Simulation summary

r2SCAN run on BaRuTeO₆ in P312, bands: r2scan finished: frontier d-band width W = 1.25 eV, dominant hopping parameter t for the frontier d bands = 0.136 eV, on-site energy spread within the frontier d manifold = 0.37 eV